DFT results

According to r2SCAN ΔSCF on r2SCAN+rVV10 geometries, a surface Si atom (bonded to H and 3 Si; 0.2 Å below the adsorbate-free surface's top heavy atom) beside reacted GeH4 (split into GeH3 (on Si) and H (on Si)) on bare Si(100), with buckled dimers (p(2×2)) (coverage 0.85 per nm²) (remark: its lab check passed, but had no case like this; other products may be lower) has a Si 2p3/2 BE (vs. E_vac of the adsorbate-free surface, one-point calibration to experiment) of 104.18 eV, a Si 2p3/2 CLS relative to the substrate component of -0.07 eV, a Si 2p3/2 CLS in the initial-state approximation, relative to the substrate peak of -0.24 eV and a final-state relaxation term in BE(Si 2p3/2) − BE(substrate Si 2p3/2) of 0.17 eV.